Calculated properties

When Cd11Zn12BeO24 (cadmium zinc beryllium oxide) (space group R3, #146) is calculated with B3LYP, the total magnetic moment per atom is 0.0 μ_B/atom.

When Al2V2O7 (aluminum vanadium oxide) (space group C2/c, #15) is calculated with hybrid DFT (HSE06) (remark: the magnetic order is undecided), the total magnetic moment per atom is 0.2 μ_B/atom.

We ran DFT (r2SCAN) on Ca3Dy2O6 (calcium dysprosium oxide) (space group C2/m, #12) (remark: 4f moments left out) and found that its total magnetic moment per atom is 0.0 μ_B/atom.

We ran DFT (PBEsol) on Nb5Ge3 (niobium germanide) (space group I4/mcm, #140) and found that its total magnetic moment per atom is 0.0 μ_B/atom.

When Nd2CuGa3 (space group P6/mmm) is calculated with DFT (r2SCAN) (remark: 4f moments left out), the total magnetic moment per atom is 0.0 μ_B/atom.

When InGaN2 (space group Pna21) is calculated with hybrid DFT (HSE06), the total magnetic moment per atom is 0.0 μ_B/atom.

We ran DFT (r2SCAN) on YFe3Ge2 (yttrium iron germanide) (space group P6/mmm, #191) and found that its total magnetic moment per atom is 0.0 μ_B/atom.

When CaAg3Ti4O12 (calcium silver titanium oxide) (space group Im-3, #204) is calculated with DFT (r2SCAN), the total magnetic moment per atom is 0.0 μ_B/atom.

When Pd4Be3Si (space group Fd-3m) is calculated with DFT (r2SCAN), the total magnetic moment per atom is 0.0 μ_B/atom.

When Ba2CdAs2 (barium cadmium arsenide) (space group Pnma, #62) is calculated with DFT (r2SCAN), the total magnetic moment per atom is 0.0 μ_B/atom.

We ran DFT (r2SCAN) on Zr4N3 (space group C2/m) and found that its total magnetic moment per atom is 0.0 μ_B/atom.

When Hf2RuPb intermetallic (space group P4/nmm, #129) is calculated with DFT (r2SCAN), the total magnetic moment per atom is 0.0 μ_B/atom.

We ran DFT (r2SCAN) on NaPbBi7Si6O24 (space group P3, #143) and found that its total magnetic moment per atom is 0.0 μ_B/atom.

We ran r2SCAN+rVV10 on LaBi5O9 (lanthanum bismuth oxide) (space group Cm, #8) and found that its total magnetic moment per atom is 0.0 μ_B/atom.

We ran DFT (r2SCAN) on Sc5Hf4N6 (scandium hafnium nitride) (space group R-3m, #166) and found that its total magnetic moment per atom is 0.0 μ_B/atom.

We ran DFT (r2SCAN) on NaSn2I4Br (space group Cmcm, #63) and found that its total magnetic moment per atom is 0.0 μ_B/atom.

We ran r2SCAN+rVV10 on K2Ba4O5 (space group R-3m) and found that its total magnetic moment per atom is 0.0 μ_B/atom.

We ran DFT (r2SCAN) on Nb2Be17 (space group C2/m) and found that its total magnetic moment per atom is 0.0 μ_B/atom.

When WPd2 intermetallic (space group Immm, #71) is calculated with DFT (r2SCAN), the total magnetic moment per atom is 0.0 μ_B/atom.

When RaHfS3 (radium hafnium sulfide) (space group P6_3/mmc, #194) is calculated with r2SCAN+rVV10, the total magnetic moment per atom is 0.0 μ_B/atom.

When Zr21Si6C6N22 (space group P-3m1, #164) is calculated with DFT (r2SCAN), the total magnetic moment per atom is 0.0 μ_B/atom.

When Y7InN7 (yttrium indium nitride) (space group I4/mmm, #139) is calculated with DFT (r2SCAN), the total magnetic moment per atom is 0.0 μ_B/atom.

When ZrFe24Ni23 intermetallic (space group Fmmm, #69) is calculated with DFT (PBEsol), the total magnetic moment per atom is 1.5 μ_B/atom.

When Ba4Zn3GeF16 (space group P1, #1) is calculated with DFT (r2SCAN), the total magnetic moment per atom is 0.0 μ_B/atom.

When Cs2Ni5Al2V2O14 (space group P-1) is calculated with r2SCAN+U+rVV10, the total magnetic moment per atom is 0.0 μ_B/atom.

When LiZnI3 (space group P1) is calculated with r2SCAN+rVV10, the total magnetic moment per atom is 0.0 μ_B/atom.

We ran DFT (PBEsol) on MgAuCd (space group F-43m) and found that its total magnetic moment per atom is 0.0 μ_B/atom.

We ran DFT (r2SCAN) on LuTa2C3 (lutetium tantalum carbide) (space group Immm, #71) and found that its total magnetic moment per atom is 0.0 μ_B/atom.

When InAl3Te6 (space group P31) is calculated with DFT (r2SCAN), the total magnetic moment per atom is 0.0 μ_B/atom.

We ran DFT (r2SCAN) on LaAu5 (space group P6/mmm) and found that its total magnetic moment per atom is 0.0 μ_B/atom.

We ran DFT (PBEsol) on LiRh5In4 intermetallic (space group C2/m, #12) and found that its total magnetic moment per atom is 0.0 μ_B/atom.

When Fe3Ni intermetallic (space group P4/mmm, #123) is calculated with DFT (r2SCAN), the total magnetic moment per atom is 2.3 μ_B/atom.